{"formula": "tetragonal In2PoS2", "sg": "I41md, no. 109", "xc": "r²SCAN + spin-orbit coupling", "valence spin splitting [meV]": 4, "valence spin splitting coefficient α [eV Å]": 0.20, "conduction spin splitting [meV]": 230, "conduction spin splitting coefficient α [eV Å]": 2.0}
{"formula": "tetragonal Fe3Co4Ga", "sg": "P4/mmm, no. 123", "xc": "r2SCAN meta-GGA", "nearest neighbours (Fe–Co) [Å]": 2.44, "nearest neighbours (Co–Ga) [Å]": 2.48}
{"formula": "tetragonal SrMg8Pd4", "sg": "I4/mmm, no. 139", "xc": "r2SCAN meta-GGA", "formation energy [eV per atom]": -0.46}
{"formula": "tetragonal TlLaTiO4", "sg": "P4/nmm, no. 129", "xc": "r²SCAN+rVV10 shifted to the HSE06 gap", "onset of direct absorption at 1 per μm [eV]": 3.60, "calculated onset above band gap [eV]": 0.04, "onset of direct absorption at 10 per μm [eV]": 3.66, "direct absorption at 589 nm [per μm]": 0.00, "efficiency of an ideal solar cell 0.5 μm thick by direct absorption [%]": 0.9}
{"formula": "monoclinic SrPtZn11", "sg": "C2/m, no. 12", "xc": "r2SCAN meta-GGA", "formation energy [eV per atom]": -0.24}
{"formula": "HfTi6Mn2", "sg": "C2/m", "xc": "r2SCAN meta-GGA", "plasma frequency [eV]": 2.96, "rms Fermi velocity [×10⁵ m/s]": 2.52, "resistivity times mean free path [×10⁻¹⁶ Ω m²]": 15.3, "lowest plasma frequency [eV]": 1.92, "highest plasma frequency [eV]": 3.81, "resistivity times mean free path along best axis [×10⁻¹⁶ Ω m²]": 9.23}
{"formula": "orthorhombic FeCoRhIr", "sg": "Pmmm, no. 47", "xc": "r2SCAN meta-GGA", "resistivity times mean free path along worst axis [×10⁻¹⁶ Ω m²]": 16.0}
{"formula": "tetragonal Ba2MgGe2O7", "sg": "P-421m, no. 113", "xc": "r²SCAN + spin-orbit coupling", "r2SCAN gap with the coupling [eV]": 4.40}
{"formula": "monoclinic MgScVO4", "sg": "C2/m, no. 12", "xc": "r²SCAN+U", "electron mass (along b) [m_e]": 14, "electron mass (at 2° from c) [m_e]": 17}
{"formula": "Sc6GeSe5", "sg": "C2/m", "xc": "r2SCAN meta-GGA", "nearest neighbours (Sc–Ge) [Å]": 2.63, "nearest neighbours (Sc–Se) [Å]": 2.73}
{"formula": "tetragonal Cu5Ag", "sg": "P4/mmm, no. 123", "xc": "r2SCAN meta-GGA", "remark": "metallic, and in good metals electrons carry most of the heat", "electronic thermal conductivity by Wiedemann Franz at 300 K [W/(m K)]": 330, "bulk over shear modulus": 3.36, "longitudinal sound speed [km/s]": 4.68, "transverse sound speed [km/s]": 2.16, "mean sound speed [km/s]": 2.43, "Debye temperature [K]": 313, "minimum lattice thermal conductivity [W/(m K)]": 0.93}
{"formula": "monoclinic C12H8CdN4O2", "sg": "P21/c, no. 14", "xc": "HSE06 hybrid DFT", "calculated least direct gap [eV]": 2.98, "calculated band gap with spin-orbit coupling [eV]": 2.97}
{"formula": "monoclinic Li2Ni2PdO6", "sg": "C2/m, no. 12", "xc": "r²SCAN+U shifted to the HSE06 gap", "calculated onset above band gap [eV]": 0.10, "onset of direct absorption at 10 per μm [eV]": 3.41, "direct absorption at 589 nm [per μm]": 0.00, "efficiency of an ideal solar cell 0.5 μm thick by direct absorption [%]": 14.3}
{"formula": "tetragonal Ba2MgZnSb4", "sg": "I-4m2, no. 119", "xc": "r²SCAN+rVV10", "absorption of a small sphere in water (400 to 700 nm) [μm²/μm³]": 8.7, "absorption of a small sphere in water (700 to 1350 nm) [μm²/μm³]": 13}
{"formula": "monoclinic La2IrSn", "sg": "P21/m, no. 11", "case": "iridium-193 Mössbauer spectra", "xc": "r2SCAN meta-GGA", "isomer shift against Ir metal (Ir) [mm/s]": 2.33}
{"formula": "monoclinic Tl3LaNp2S6", "sg": "C2/m, no. 12", "xc": "r²SCAN+rVV10 shifted to the HSE06 gap", "refractive index at 589 nm (perpendicular to the ab plane)": 2.77, "refractive index at 589 nm (at 30° from a)": 3.13, "refractive index at 589 nm (at 30° from b)": 3.36}
{"formula": "monoclinic Ag2GeSbTe4", "sg": "P2/m, no. 10", "xc": "r²SCAN+rVV10", "unscreened plasma energy of free electrons [eV]": 4.36, "least unscreened plasma energy over polarisations [eV]": 3.98, "lowest plasmon [eV]": 15.76, "sunlight absorbed by an opaque piece [%]": 41, "daylight through a 10 nm film [%]": 8, "width of hyperbolic range [eV]": 0.00}
{"formula": "tetragonal Ti5NbPd4", "sg": "P4/mmm, no. 123", "xc": "r2SCAN meta-GGA", "field gradient Vzz (Nb) [×10²¹ V/m²]": 7.92, "field gradient's asymmetry (Nb)": 0.00, "quadrupole coupling size (Nb) [MHz]": 61.3, "highest NQR line (Nb) [MHz]": 10.2}
{"formula": "monoclinic Rb3LaPm2Te6", "sg": "C2/m, no. 12", "xc": "r²SCAN+rVV10", "electron mass (along b) [m_e]": 0.46, "electron mass (along a) [m_e]": 0.47, "electron mass (normal to the ab plane) [m_e]": 0.71}
{"formula": "tetragonal Y2CrAlC", "sg": "P4/mmm, no. 123", "xc": "r2SCAN meta-GGA", "colour CIELAB (L*)": 76, "colour CIELAB (a*)": -1, "colour CIELAB (b*)": 6, "colour CIELAB (C*)": 6}
{"formula": "monoclinic Ni5CoTe12", "sg": "C2/m, no. 12", "xc": "r²SCAN+rVV10", "formation energy [eV per atom]": -0.23}
{"formula": "tetragonal Ba2Pt3AuSn4", "sg": "P-4m2, no. 115", "xc": "r2SCAN meta-GGA", "formation energy [eV per atom]": -0.81}
{"formula": "monoclinic Tl3LaNp2Se6", "sg": "C2/m, no. 12", "xc": "r²SCAN+rVV10", "energy above hull [meV/atom]": 0.0, "cohesive energy [eV/atom]": 4.57, "density [g/cm³]": 7.69, "formation energy with spin-orbit coupling [eV/atom]": -1.390}
{"formula": "rhombohedral Ca3VBr8", "sg": "R-3m, no. 166", "xc": "r²SCAN+U+rVV10", "largest spin moment within a sphere [μB]": 2.62}
{"formula": "NiCo2SiO4", "sg": "Cm", "xc": "r²SCAN+U", "site moments (Ni) [μB]": 0.89, "site moments (Co) [μB]": 2.37}
{"formula": "monoclinic ordered NiSb1.5As0.5", "sg": "Pm, no. 6", "xc": "r2SCAN meta-GGA", "absorption of a small sphere in water (400 to 700 nm) [μm²/μm³]": 9.9, "absorption of a small sphere in water (700 to 1350 nm) [μm²/μm³]": 3.9}
{"formula": "monoclinic Ag3IO6", "sg": "C2/m, no. 12", "xc": "r2SCAN meta-GGA", "volume [Å³ per atom]": 13.1}
{"formula": "monoclinic CrGeSe3", "sg": "P21/m, no. 11", "xc": "r²SCAN + spin-orbit coupling", "magnetic anisotropy constant [MJ/m³]": 0.41, "magnetic anisotropy energy [meV per magnetic atom]": 0.28}
{"formula": "monoclinic C6H8Cl4N4Pt", "sg": "C2/c, no. 15", "xc": "r²SCAN+rVV10", "formation energy [eV per atom]": -0.28}
{"formula": "hexagonal Sc3RuPd2Ga3", "sg": "P-62m, no. 189", "xc": "r2SCAN meta-GGA", "shear modulus [GPa]": 44.4, "Young's modulus [GPa]": 119, "Poisson ratio": 0.34, "density [g/cm³]": 7.21, "hydrostatic bulk modulus [GPa]": 122, "universal anisotropy index": 0.16}
{"formula": "monoclinic FrRbVSe3", "sg": "C2/m, no. 12", "xc": "r²SCAN+rVV10", "energy above hull [meV/atom]": 9, "density [g/cm³]": 4.66, "formation energy with spin-orbit coupling [eV/atom]": -1.243}
{"formula": "hexagonal UCuSn", "sg": "P63/mmc, no. 194", "xc": "r2SCAN meta-GGA", "volume [Å³ per atom]": 22.7}